First-principles data

We ran PBEsol+DMFT on orthorhombic IrNi6Cu2Ag3 (Immm) and found that its maximum dynamically screened moment of a d shell in the paramagnetic state is 0.340 μ_B, its largest instantaneous d-shell moment m_inst is 1.023 μ_B and its quasi-particle mass in units of the bare band mass is 2.034.